Compound; Symmetry; System; Functional; Remark; Result
ceria (CeO2); Fm-3m; vanadium (V, which isn't a vacancy) on Ce's site; r2SCAN with HSE06 band edges; this method missed its lab check on levels; "ZPL (e⁻ capture at q = +2) 3.04 eV; d_FC (electron capture, initial charge state +2) 0.65 eV; average phonon energy for electron capture in charge state +2 49 meV; lower bound on the electron–phonon coupling strength (Huang–Rhys S) for electron capture at defect charge +2 13.2; classical barrier for nonradiative electron capture in the +2 charge state 2.22 eV; luminescence band width at room temperature for capture of an electron by the defect with charge +2 0.49 eV"
non-crystalline Si₂N₂O with functional groups at areal densities of 1.7 nm⁻² (NH₂), 3.4 nm⁻² (OH) and 3.4 nm⁻² (NH); -; etch step (*N)(*O)2Si(NH2) + HF(g) → (*N)(*O)2SiF + NH3(g) (HF replacing NH2, with a neighbouring group of the surface as the proton's relay), attack on the 1.71 Å bond of the Si with pre-reaction bonds to O (1.63, 1.64 Å) and N (1.71, 1.72 Å), in a cell of 1.18 nm²; RPBE//r2SCAN+rVV10; "not checked against measurements; its edge-sharing tetrahedra may be unusually reactive; one patch of a glass that a learned potential made; one site of one small amorphous model; the surface is metastable, as it has a lower form"; "energy of reaction for infinitely separated reactants and products -0.92 eV; final-state energy relative to the separated reactants (products still adsorbed) -1.04 eV; E_des of the gaseous product 0.13 eV"
RuSi; Pm-3m; K migration by the vacancy mechanism, on Si's site, paired with a vacancy of Si; optB86b-vdW on r2SCAN geometries; "the same calculation in r2SCAN missed its lab check; may not be converged with the cell's size"; activation energy of diffusion at a fixed vacancy concentration 1.85 eV
gas-phase dissociative ionization e⁻ + SiMe2F(NHSiMe3) → SiMeF(NHSiMe3) + CH3⁺ + 2 e⁻; -; -; CCSD(T)//ωB97X-D3(BJ); not checked against measurements; minimum energy thermochemically required for the reaction at 0 K 13.89 eV
indium gallium oxide (amorphous, 1 In per 1 Ga); -; "O atom (bonded to 4 Ga; 2.57 Å from the defect) at an O vacancy with one H 3.7 Å away (charge -1; as H on metal; the missing O was bonded to 1 In and 2 Ga; the metals nearest to the vacant site are In at 1.5 Å, In at 2.0 Å, In at 2.4 Å, In at 3.3 Å and Ga at 3.3 Å)"; DFT (r2SCAN); "such values missed their lab check; a learned potential made the glass; it may ionize in a larger cell; metals trap two of the electrons, and in HSE06 such forms are almost never as stable as charge +1"; "¹⁷O C_Q 3.11 MHz; electric field gradient asymmetry parameter 0.32"
cubic GaAs; #216; Ge_Ga substitutional defect in the Ga core of a pure-edge Lomer dislocation, Burgers vector 1/2⟨110⟩, line along ⟨110⟩, glide plane (001), core structure: 5/7 ring, one defect per 16.0 Å of line; DFT (r2SCAN); the crystal between the cell's cores is strongly sheared; "Ge nearest-neighbour distance at the dislocation core (q = +1) 2.43 angstrom; q_Löwdin(Ge) at the dislocation core, defect charge q = +1 0.16 e; distance from the dislocation core center to the most stable site, q = +1 2.1 angstrom; excess Voronoi cell volume in the defect-free core at its preferred segregation site (charge state +1) 1.9 %"
ferroelectric LiNbO₃; #161; Mg replacing Li; DD-RSH-CAM; this method missed its lab check; donor ionization energy (+/0) 0.85 eV
4H-SiC; -; interstitial Ru, 4H, charge state -1, S = 1/2, approximately C1 symmetry; hybrid DFT (HSE06); -; "integrated spin density summed over all C sites 0.47 electrons; integrated spin density summed over all Ru sites 0.35 electrons; integrated spin density summed over all Si sites 0.17 electrons"
second transition state in the aqueous cleavage of the Si-H bond of Si(CH3)3-H (a cluster model of hydrogen-rich SiC or SiCO) by OH⁻; -; "3 further explicit waters, etchant at 1 mol/L, associative path; at this point: Si-H breaks"; B3LYP-D4/C-PCM; -; "length of the Si–H bond to the leaving group 2.241 angstrom; absolute value of the imaginary frequency 215 cm^-1"
a-InGaZnO₄ (cooling rate 3 K/ps); -; "In atom (neighbours O at 2.06, 2.08, 2.12, 2.16 and 2.24 Å; nearest metal Ga at 3.13 Å; 4.81 Å from the defect) at an O vacancy holding one H (charge 0; as H on metal; the missing O was bonded to 1 In, 1 Ga and 2 Zn; nearest metals Ga at 2.0 Å, In at 2.1 Å, Zn at 2.1 Å, Ga at 2.9 Å and Zn at 3.3 Å)"; DFT (r2SCAN); "not checked against measurements; a learned potential made the glass; this method's Ga and In couplings were 30 to 70% too small in two measured radicals; the isotropic part lacks core polarization; this form is never the stable one in HSE06"; "A_iso(¹¹⁵In) 36.2 MHz; ¹¹⁵In hyperfine coupling tensor principal component (smallest in magnitude) 34.4 MHz; principal value of A(¹¹⁵In) with the second-largest magnitude 34.6 MHz; largest-magnitude principal value of the ¹¹⁵In hyperfine tensor 39.5 MHz"
monoclinic (P21/c) HfO2 with Sr on 3.12% of the cation sites, compensating vacancies on 1.56% of the O sites and uncompensated vacancies on 3.12% of the O sites; -; stress-free, one quasi-random Hf31SrO61 cell; HSE06 on r2SCAN+rVV10 geometries; not checked against measurements; "highest occupied level relative to that of the polar Pca2_1 phase, aligned at the anions 0.68 eV; CBM position referenced to the CBM of the polar Pca21 phase, using anion alignment -0.02 eV"
AlH2(Cp)* → AlH₂* + (Cp)* on Al/Ru-terminated RuAl(110); -; -; rev-vdW-DF2; "this method missed its lab check; only an estimate, as no saddle converged; further bonds break past the saddle"; apparent activation barrier, referenced to the gas-phase reactant -3.56 eV
(101) surface of α-cristobalite SiO₂ with 4.9 Q³ silanols/nm²; -; "band of the Hf-O stretch of O bonded to C and Hf (mixed with the O-C stretch of CH3 bonded to O; 2 modes per cell) at the reacting site before the step O-Hf(OMe)3* → O-HfH(OMe)2* + H2C=O (earlier: Hf(OMe)4 monomer binds at O-H and loses OMe as MeOH), cell area 1.6 nm²"; rev-vdW-DF2; "not checked against measurements; less sure, as it couples to atoms that were held"; IR intensity per cell with the field normal to the surface 23 km/mol
tetragonal ZrSiO₄; #141; interstitial H, total spin moment of 1 μB in the 0 charge state and 0 μB in the -1 charge state, with a metastable structure in the 0 charge state; HISS; "one charge is never the lowest (negative U); one vibration describes it poorly; such values missed their lab check"; "Huang–Rhys factor in charge state 0, starting from the geometry of charge state -1 48; effective vibrational energy ħΩ of the charge 0 state along the 0/-1 configuration coordinate 43 meV; Huang–Rhys factor in charge state -1, starting from the geometry of charge state 0 48; effective vibrational energy ħΩ of the charge -1 state along the 0/-1 configuration coordinate 55 meV; 0 K emission peak width (FWHM) for capture of a VBM hole by the -1 charge state 0.71 eV"
indium gallium oxide (amorphous, 2 In per 1 Ga); -; O atom (bonded to 3 In at 2.03 to 2.11 Å) (the lower in coupling of 2 such), melt-quench model no. 7, without defects; r2SCAN with semicore states; "such values missed their lab check; a learned potential made the glass"; ¹⁷O C_Q 4.26 MHz
clean MgO(100) surface; -; ligand transfer O* + COF2 → O-COF* + F*, which hands F to a top Mg atom (originally bonded to 5 O), 1.41 nm² surface cell; r2SCAN+rVV10; not checked against measurements; "adsorption energy of the reactant in the initial state, negative when bound -1.52 eV; reaction energy with the separated reactants as the zero of energy -0.81 eV"
the first transition state in the aqueous cleavage of the Ge-O bond of Ge(OH)3-OGe(OH)3 (a cluster model of GeO2) by HF2⁻; -; "6 further explicit waters, etchant at 1 mol/L, associative path; at this point: Ge-F forms"; B3LYP-D4/C-PCM; -; "length of the Ge–O bond to the leaving group 1.764 angstrom; absolute value of the imaginary frequency 97 cm^-1; r(Ge–F, forming) 2.530 angstrom; angle θ between the incipient bond and the bond to the leaving group (LG) 83 degrees"
H₂ on the (321) surface of molybdenum precovered with 3.6 N(CH₃)₂ species per nm²; -; surface cell area 1.11 nm²; RPBE//rev-vdW-DF2; "the same calculation in rev-vdW-DF2 missed its lab check on clean surfaces; an adsorbed state may be short-lived; it may split as it lands"; "adsorption energy E_ads (negative = bound) -0.04 eV; shift in adsorption energy vs. the clean surface (positive if weaker) 0.23 eV"
anatase TiO2 with 1 Y for Ti and 1 P for Ti in 16 formula units; -; lowest arrangement found, stress-free, space group Pm, the ideal anatase cell's axes a ≤ b; PBEsol on r2SCAN+rVV10 geometries; not checked against measurements; "mean P Born charge Z* parallel to a 3.72 e; average P Born charge Z* parallel to b 4.76 e; Born effective charge along c averaged over all P ions 4.60 e; mean O Born charge Z* parallel to a -3.19 e; average O Born charge Z* parallel to b -2.85 e; Born effective charge along c averaged over all O ions -2.59 e"
AbbA BaaB-stacked GaSe-type In₂SSe bilayer, upper layer S-In-In-Se and lower layer Se-In-In-S from the bottom; -; anion positions in capital letters, lowest atomic plane first; r2SCAN+rVV10; not checked against measurements; "interlayer spacing d (between the facing atomic planes) 3.012 angstrom; rigid-layer shear mode frequency 14.7 cm^-1; rigid-layer breathing mode frequency 26.0 cm^-1"
amorphous Al₂O₃ bearing 7.2 OH groups per square nanometer; -; "C atom (bonded to 3 H and C; one of 3 alike) of intact adsorbed tBuCOOH, adsorbate coverage of 0.90 per nm²"; r2SCAN ΔSCF on r2SCAN+rVV10 geometries; "not checked against measurements; one small patch, and a learned potential made the glass; the surface is metastable, as it has a lower form"; "core-level C 1s binding-energy shift (relative to C bonded to 3 H and C in gaseous tBuCOOH, a mean over 3 such atoms) -0.19 eV; initial-state part of the C 1s shift (relative to C bonded to 3 H and C in gaseous tBuCOOH, a mean over 3 such atoms) 0.54 eV; final-state (screening) part of the C 1s shift (relative to C bonded to 3 H and C in gaseous tBuCOOH, a mean over 3 such atoms) -0.73 eV"
SiOCN (amorphous, 11 at% H, model formula Si₄₀O₄₀N₁₈C₁₀H₁₄); -; reaction Si-N + H2S → Si-SH + H-N of one molecule with one Si-N bond, reactant complex, 1.81 Å bond chosen as representative, attacked site SiO_2N_2, leaving N bound to 3 Si at 106° and 127° to the reacting bond; r2SCAN+rVV10; the glass is a bond-switching model; "partial charge of the attacked silicon from Bader analysis 3.16 e; Bader charge of the leaving nitrogen -2.30 e; Bader charge on the S atom of the molecule 0.06 e; Bader effective charge of the H atom that undergoes transfer -0.02 e"
aqueous reaction H2O + C6H10O3Si2 (SMILES O[Si](O)(O[SiH3])c1ccccc1) → SiH3(OH) + C6H8O3Si (SMILES O[Si](O)(O)c1ccccc1); -; pure water as a continuum only, non-dissociated solutes at 1 mol/L; LC-ωPBE-D3(BJ)/SMD//B3LYP-D4; checked against only a few measurements; ΔG_rxn at 25 °C 8.6 kJ mol⁻¹
amorphous 1:3:6 indium-gallium-zinc oxide; -; "Zn atom (bonded to 4 O; 3.68 Å from the defect) at an O vacancy (charge 0; the missing O was bonded to 2 Ga and 1 Zn; nearest metals Ga at 1.0 Å, Ga at 2.0 Å, Zn at 2.4 Å, Zn at 3.1 Å and Zn at 3.6 Å)"; DFT (r2SCAN); "such values missed their lab check; a learned potential made the glass"; "zinc-67 quadrupolar coupling C_Q -34.8 MHz; electric field gradient asymmetry parameter 0.84"
TaN; P-6m2; dissolved Na, rich limits set by the pure elements or spontaneous vacancies, ignoring other compounds; PBEsol on r2SCAN geometries; "the same calculation in r2SCAN missed its lab check; a structure wasn't relaxed in its final electronic state; this route is in doubt"; "equilibrium E_a for Ta-vacancy-assisted diffusion from the ground-state site, Ta-rich 5.88 eV; Q (V_Ta mechanism, equilibrium, N-rich, from the most stable site) 3.22 eV"
Ga₂O₃ in the amorphous phase; -; "O atom (bonded to 3 Ga; 2.93 Å from the defect) at interstitial H (charge -1; as a hydroxyl; nearest metals Ga at 2.4 Å, Ga at 2.5 Å, Ga at 2.8 Å, Ga at 3.0 Å and Ga at 3.0 Å)"; LAK on r2SCAN geometries; "such values missed their lab check; a learned potential made the glass; metals trap two of the electrons; includes a lasting rearrangement of the glass"; ¹⁷O C_Q 4.89 MHz
IrO2; P42/mnm; He trapped at a vacancy of Ir, He next to 6 O; r2SCAN+rVV10 on rescaled r2SCAN geometries; not checked against measurements; "vacancy trapping energy of interstitial helium neglecting zero-point energy (positive when trapping is favorable) 1.00 eV; trapping energy of interstitial helium at the vacancy (positive if trapping is favourable, including r2SCAN zero-point energy) 1.01 eV"
GaSb (110) surface, otherwise clean; -; "reaction H2(g) + Cl* → H* + HCl(g) (exchange with a surface group; the molecule's H atom bonds to the surface group's Cl atom, and the rest of the molecule stays on the surface) at a surface Ga atom, H adsorbed on a neighbouring Sb atom, 1.58 nm² slab cell"; r2SCAN+rVV10; not checked against measurements; "transition-state energy relative to the adsorbed state 0.93 eV; E_TS relative to separated reactants 0.84 eV; activation energy of the reverse reaction starting from the adsorbed products 0.20 eV; energetic span of the reaction path, desorption included (largest rise from any state to a later one) 1.25 eV"
a shorted capacitor of wurtzite AlN (0001) between Ru(0001) electrodes; -; 8 cation planes thick, hcp Ru strained to fit the film, abrupt single-domain model, with 1/3 N removed for each outermost cation at its top interface, polarized away from the top interface; PBEsol with a finer k-mesh on r2SCAN+rVV10 geometries; the same calculation in HSE06 missed its lab check; "electron injection barrier at the electrode from which the polarization points away 1.90 eV; φ_Bn at the interface where P points from the film into the electrode 2.66 eV; hole barrier Φ_h at the interface with negative bound polarization charge 2.34 eV; p-type SBH (polarization into the interface) 1.57 eV"
hexagonal VN; #187; Os solute, chemical-potential range limited by precipitation of the pure elements or by vacancies forming spontaneously, without other compounds as competing phases; PBEsol on r2SCAN geometries; "the same calculation in r2SCAN missed its lab check; this route is in doubt"; "equilibrium activation energy Q for diffusion via N vacancies in the V-rich limit, measured from its lowest-energy site 7.92 eV; equilibrium E_a for N-vacancy-assisted diffusion from the ground-state site, N-rich 16.19 eV"
bare diamond(100), with symmetric dimers (2×1); -; O atom (bonded to Mo) of intact adsorbed MoO2Cl2, adsorbate coverage of 0.99 per nm²; r2SCAN ΔSCF on r2SCAN+rVV10 geometries; "not checked against measurements; partly dissociated, with a bond stretched by over 18%"; O 1s BE shift, initial-state part (reference: O bonded to Mo in gas-phase MoO₂Cl₂) 0.23 eV
perovskite SrZrO3 with 1 Ca for Zr and 1 O vacancy in 8 formula units; -; lowest arrangement found, stress-free, space group P1, pseudocubic axes a ≤ b ≤ c; DFT (LDA); "not checked against measurements; includes local shifts around the defects"; "average Zr polar off-centering along a 0.033 angstrom; average polar displacement of Zr along b 0.008 angstrom; average polar displacement of Zr along c 0.007 angstrom"